Simulation summary

With RPBE on r²SCAN geometries, we obtain for W diffusing by the vacancy mechanism in TiC (titanium carbide) [Fm-3m, cubic] (at a Ti lattice site with a paired Ti vacancy, rich limits bounded by the pure elements or by spontaneously forming vacancies, no competing compounds included) (remark: the same calculation in r2SCAN missed its lab check; a lower, disordered structure isn't counted; a lower path may be missing; diffusion in real samples may be far faster) an activation energy of diffusion with equilibrium vacancies (Ti-rich) of 9.53 eV and an activation energy of diffusion with equilibrium vacancies (C-rich) of 9.03 eV. Calculations on Mo diffusing by the vacancy mechanism in intermetallic RuTi [Pm-3m, cubic] (at a Ru lattice site with a paired Ru vacancy, rich limits bounded by the pure elements or by spontaneously forming vacancies, no competing compounds included) with PBEsol on r²SCAN geometries (remark: the same calculation in r2SCAN missed its lab check; an upper bound; diffusion in real samples may be far faster) yield an activation energy of diffusion with equilibrium vacancies (Ru-rich) of 6.99 eV and an activation energy of diffusion with equilibrium vacancies (Ti-rich) of 5.48 eV. With optB86b-vdW on r²SCAN geometries, we obtain for Ag diffusing by the vacancy mechanism in WC (tungsten carbide) [P-6m2, hexagonal] (at a W lattice site with a paired W vacancy, rich limits bounded by the pure elements or by spontaneously forming vacancies, no competing compounds included) (remark: the same calculation in r2SCAN missed its lab check; diffusion in real samples may be far faster) an activation energy of diffusion with equilibrium vacancies (W-rich) of 9.40 eV and an activation energy of diffusion with equilibrium vacancies (C-rich) of 8.91 eV. Calculations on Al diffusing by the vacancy mechanism in Mo [Im-3m, cubic] (substitutional on the Mo site, paired with V_Mo) with optB86b-vdW on r²SCAN geometries (remark: the same calculation in r2SCAN missed its lab check on differences between solutes) yield an activation energy of diffusion with equilibrium vacancies of 4.16 eV and an activation energy of diffusion at a fixed vacancy concentration of 1.26 eV. With PBEsol on r²SCAN geometries, we obtain for Mo migration by the vacancy mechanism in CuAl2 [I4/mcm] (on Al's site, paired with a vacancy of Al, rich limits set by the pure elements or spontaneous vacancies, ignoring other compounds) (remark: the same calculation in r2SCAN missed its lab check; diffusion in real samples may be far faster) an activation energy of diffusion with equilibrium vacancies (Cu-rich) of 2.08 eV and an activation energy of diffusion with equilibrium vacancies (Al-rich) of 2.34 eV. Calculations on Cu diffusing by the vacancy mechanism in TiN (titanium nitride) [Fm-3m, cubic] (at a N lattice site with a paired N vacancy, rich limits bounded by the pure elements or by spontaneously forming vacancies, no competing compounds included) with RPBE on r²SCAN geometries (remark: the same calculation in r2SCAN missed its lab check; diffusion in real samples may be far faster) yield an activation energy of diffusion with equilibrium vacancies (Ti-rich) of 2.53 eV and an activation energy of diffusion with equilibrium vacancies (N-rich) of 4.29 eV. With RPBE on r²SCAN geometries, we obtain for Co diffusing by the vacancy mechanism in VN (vanadium nitride) [P-6m2, hexagonal] (at a N lattice site with a paired N vacancy, rich limits bounded by the pure elements or by spontaneously forming vacancies, no competing compounds included) (remark: the same calculation in r2SCAN missed its lab check; an upper bound; a lower path may be missing; diffusion in real samples may be far faster) an activation energy of diffusion with equilibrium vacancies (V-rich) of 3.24 eV and an activation energy of diffusion with equilibrium vacancies (N-rich) of 5.18 eV. With optB86b-vdW on r²SCAN geometries, we obtain for Ru diffusing by the vacancy mechanism in HfN (hafnium nitride) [Fm-3m, cubic] (at a N lattice site with a paired N vacancy, rich limits bounded by the pure elements or by spontaneously forming vacancies, no competing compounds included) (remark: the same calculation in r2SCAN missed its lab check; diffusion in real samples may be far faster) an activation energy of diffusion with equilibrium vacancies (Hf-rich) of 3.10 eV and an activation energy of diffusion with equilibrium vacancies (N-rich) of 4.76 eV. Calculations on Au migration by the vacancy mechanism in TaSi2 [P6222] (on Si's site, paired with a vacancy of Si, rich limits set by the pure elements or spontaneous vacancies, ignoring other compounds) with DFT-r2SCAN (remark: this method missed its lab check; diffusion in real samples may be far faster) yield an activation energy of diffusion with equilibrium vacancies (Ta-rich) of 2.15 eV and an activation energy of diffusion with equilibrium vacancies (Si-rich) of 2.84 eV. Calculations on Si diffusing by the vacancy mechanism in Ti2CN [I41/amd, tetragonal] (alloy with ordered site occupancy, diffusing atom at a Ti lattice site, forming a pair with a missing Ti atom) with PBEsol on r²SCAN geometries (remark: the same calculation in r2SCAN missed its lab check; diffusion in real samples may be far faster) yield an activation energy of diffusion with equilibrium vacancies (against bulk Ti) of 9.92 eV. Calculations on Si diffusing by the vacancy mechanism in Re [P63/mmc, hexagonal] (substitutional on the Re site, paired with V_Re) with PBEsol on r²SCAN geometries (remark: the same calculation in r2SCAN missed its lab check on differences between solutes) yield an activation energy of diffusion with equilibrium vacancies of 4.75 eV and an activation energy of diffusion at a fixed vacancy concentration of 1.25 eV. With DFT-r2SCAN, we obtain for Pt diffusing by the vacancy mechanism in WSi2 (tungsten silicide) [I4/mmm, tetragonal] (at a W lattice site with a paired W vacancy, rich limits bounded by the pure elements or by spontaneously forming vacancies, no competing compounds included) (remark: this method missed its lab check; may not be converged with the cell's size; an upper bound; diffusion in real samples may be far faster) an activation energy of diffusion with equilibrium vacancies (W-rich) of 9.59 eV and an activation energy of diffusion with equilibrium vacancies (Si-rich) of 8.66 eV. With DFT-r2SCAN, we obtain for Al diffusing by the vacancy mechanism in Hf [P63/mmc, hexagonal] (substitutional on the Hf site, paired with V_Hf) (remark: this method missed its lab check on differences between solutes) an activation energy of diffusion with equilibrium vacancies of 3.61 eV and an activation energy of diffusion at a fixed vacancy concentration of 1.09 eV. Calculations on Ru migration by the vacancy mechanism in Ta [Im-3m] (on Ta's site, paired with a vacancy of Ta) with DFT-r2SCAN (remark: this method missed its lab check on differences between solutes) yield an activation energy of diffusion with equilibrium vacancies of 4.88 eV and an activation energy of diffusion at a fixed vacancy concentration of 1.72 eV. With DFT-r2SCAN, we obtain for Si migration by the vacancy mechanism in TaN [P-6m2] (on N's site, paired with a vacancy of N, rich limits set by the pure elements or spontaneous vacancies, ignoring other compounds) (remark: this method missed its lab check; may not be converged with the cell's size; diffusion in real samples may be far faster) an activation energy of diffusion with equilibrium vacancies (Ta-rich) of 6.60 eV and an activation energy of diffusion with equilibrium vacancies (N-rich) of 9.25 eV. With RPBE on r²SCAN geometries, we obtain for Ru migration by the vacancy mechanism in TaC [Fm-3m] (on C's site, paired with a vacancy of C, rich limits set by the pure elements or spontaneous vacancies, ignoring other compounds) (remark: the same calculation in r2SCAN missed its lab check; diffusion in real samples may be far faster) an activation energy of diffusion with equilibrium vacancies (Ta-rich) of 2.40 eV and an activation energy of diffusion with equilibrium vacancies (C-rich) of 2.82 eV. Calculations on Co diffusing by the vacancy mechanism in Ti2N (titanium nitride) [P42/mnm, tetragonal] (at a Ti lattice site with a paired Ti vacancy, rich limits bounded by the pure elements or by spontaneously forming vacancies, no competing compounds included) with PBEsol on r²SCAN geometries (remark: the same calculation in r2SCAN missed its lab check; diffusion in real samples may be far faster) yield an activation energy of diffusion with equilibrium vacancies (Ti-rich) of 5.89 eV and an activation energy of diffusion with equilibrium vacancies (N-rich) of 3.68 eV. With PBEsol on r²SCAN geometries, we obtain for Ga diffusing by the vacancy mechanism in intermetallic NiAl [Pm-3m, cubic] (at an Al lattice site with a paired Al vacancy, rich limits bounded by the pure elements or by spontaneously forming vacancies, no competing compounds included) (remark: the same calculation in r2SCAN missed its lab check; an upper bound; diffusion in real samples may be far faster) an activation energy of diffusion with equilibrium vacancies (Ni-rich) of 2.78 eV and an activation energy of diffusion with equilibrium vacancies (Al-rich) of 3.89 eV. Calculations on Li diffusing by the vacancy mechanism in W [Im-3m, cubic] (substitutional on the W site, paired with V_W) with PBEsol on r²SCAN geometries (remark: the same calculation in r2SCAN missed its lab check on differences between solutes) yield an activation energy of diffusion with equilibrium vacancies of 5.19 eV and an activation energy of diffusion at a fixed vacancy concentration of 1.77 eV. Calculations on Pt diffusing by the vacancy mechanism in intermetallic TiAl3 [I4/mmm, tetragonal] (at an Al lattice site with a paired Al vacancy, rich limits bounded by the pure elements or by spontaneously forming vacancies, no competing compounds included) with PBEsol on r²SCAN geometries (remark: the same calculation in r2SCAN missed its lab check; an upper bound; diffusion in real samples may be far faster) yield an activation energy of diffusion with equilibrium vacancies (Ti-rich) of 3.11 eV and an activation energy of diffusion with equilibrium vacancies (Al-rich) of 3.65 eV. With RPBE on r²SCAN geometries, we obtain for Si diffusing by the vacancy mechanism in V2AlC (vanadium aluminum carbide) [P63/mmc, hexagonal] (substitutional on the Al site, paired with V_Al) (remark: the same calculation in r2SCAN missed its lab check; diffusion in real samples may be far faster) an activation energy of diffusion with equilibrium vacancies (against bulk Al) of 3.28 eV. Calculations on Ag migration by the vacancy mechanism in MoSi2 [I4/mmm] (on Si's site, paired with a vacancy of Si, rich limits set by the pure elements or spontaneous vacancies, ignoring other compounds) with optB86b-vdW on r²SCAN geometries (remark: the same calculation in r2SCAN missed its lab check; may not be converged with the cell's size; diffusion in real samples may be far faster) yield an activation energy of diffusion with equilibrium vacancies (Mo-rich) of 2.51 eV and an activation energy of diffusion with equilibrium vacancies (Si-rich) of 3.20 eV. With RPBE on r²SCAN geometries, we obtain for Fe migration by the vacancy mechanism in RuAl [Pm-3m] (on Ru's site, paired with a vacancy of Ru, rich limits set by the pure elements or spontaneous vacancies, ignoring other compounds) (remark: the same calculation in r2SCAN missed its lab check; an upper bound; diffusion in real samples may be far faster) an activation energy of diffusion with equilibrium vacancies (Ru-rich) of 3.72 eV and an activation energy of diffusion with equilibrium vacancies (Al-rich) of 2.45 eV. With RPBE on r²SCAN geometries, we obtain for Na diffusing by the vacancy mechanism in Ti5Si3 (titanium silicide) [P63/mcm, hexagonal] (at a Ti lattice site with a paired Ti vacancy, rich limits bounded by the pure elements or by spontaneously forming vacancies, no competing compounds included) (remark: the same calculation in r2SCAN missed its lab check; diffusion in real samples may be far faster) an activation energy of diffusion with equilibrium vacancies (Ti-rich) of 5.08 eV and an activation energy of diffusion with equilibrium vacancies (Si-rich) of 3.88 eV. With DFT-r2SCAN, we obtain for Co diffusing by the vacancy mechanism in Nb2N (niobium nitride) [P-31m, trigonal] (at a Nb lattice site with a paired Nb vacancy, rich limits bounded by the pure elements or by spontaneously forming vacancies, no competing compounds included) (remark: this method missed its lab check; a lower path may be missing; diffusion in real samples may be far faster) an activation energy of diffusion with equilibrium vacancies (Nb-rich) of 5.38 eV and an activation energy of diffusion with equilibrium vacancies (N-rich) of 3.81 eV. With DFT-r2SCAN, we obtain for Cu migration by the vacancy mechanism in NiSi [Pnma] (on Ni's site, paired with a vacancy of Ni, axes b < a < c, rich limits set by the pure elements or spontaneous vacancies, ignoring other compounds) (remark: this method missed its lab check; diffusion in real samples may be far faster) an activation energy of diffusion with equilibrium vacancies (Ni-rich) of 4.36 eV and an activation energy of diffusion with equilibrium vacancies (Si-rich) of 3.42 eV. With optB86b-vdW on r²SCAN geometries, we obtain for Al vacancy diffusion in intermetallic Al3Sc [Pm-3m, cubic] (self-diffusion, X-rich limits taken at the pure elements or where vacancies form spontaneously, without other compounds of the system) (remark: the same calculation in r2SCAN missed its lab check; diffusion in real samples may be far faster) an activation energy of diffusion with equilibrium vacancies (Al-rich) of 2.38 eV and an activation energy of diffusion with equilibrium vacancies (Sc-rich) of 1.74 eV. Calculations on W diffusing by the vacancy mechanism in Ta4N3 (tantalum nitride) [I4/mmm, tetragonal] (on the Ta site next to a vacancy of Ta, ordered alloy, rich-limit μ from the elements or from spontaneous vacancy formation, ignoring other compounds) with DFT-r2SCAN (remark: this method missed its lab check; a lower path may be missing; diffusion in real samples may be far faster) yield an activation energy of diffusion with equilibrium vacancies (Ta-rich) of 4.29 eV and an activation energy of diffusion with equilibrium vacancies (N-rich) of 4.00 eV. With RPBE on r²SCAN geometries, we obtain for Al diffusing by the vacancy mechanism in Ti [P63/mmc, hexagonal] (substitutional on the Ti site, paired with V_Ti) (remark: the same calculation in r2SCAN missed its lab check on differences between solutes) an activation energy of diffusion with equilibrium vacancies of 2.93 eV and an activation energy of diffusion at a fixed vacancy concentration of 0.84 eV. Calculations on Si migration by the vacancy mechanism in TiSi2 [Fddd] (self-diffusion, axes a < b < c, rich limits set by the pure elements or spontaneous vacancies, ignoring other compounds) with DFT-r2SCAN (remark: this method missed its lab check; diffusion in real samples may be far faster) yield an activation energy of diffusion with equilibrium vacancies (Ti-rich) of 2.08 eV and an activation energy of diffusion with equilibrium vacancies (Si-rich) of 2.87 eV. With DFT-r2SCAN, we obtain for Si diffusing by the vacancy mechanism in Mo2N (molybdenum nitride) [I41/amd, tetragonal] (at a Mo lattice site with a paired Mo vacancy, rich limits bounded by the pure elements or by spontaneously forming vacancies, no competing compounds included) (remark: this method missed its lab check; the host's order may not be its lowest; the perfect host can distort, which makes this less sure; may not be converged with the cell's size; diffusion in real samples may be far faster) an activation energy of diffusion with equilibrium vacancies (Mo-rich) of 2.25 eV and an activation energy of diffusion with equilibrium vacancies (N-rich) of 2.23 eV. With optB86b-vdW on r²SCAN geometries, we obtain for Nb migration by the vacancy mechanism in NbC [Fm-3m] (self-diffusion, rich limits set by the pure elements or spontaneous vacancies, ignoring other compounds) (remark: the same calculation in r2SCAN missed its lab check; diffusion in real samples may be far faster) an activation energy of diffusion with equilibrium vacancies (Nb-rich) of 8.62 eV and an activation energy of diffusion with equilibrium vacancies (C-rich) of 8.49 eV.